First-principles data

We ran GGA-PBEsol on the (100) CoNi₄ surface (C2/m) (3.5 Å thin film) and found that its surface energy γ is 2.72 J m⁻².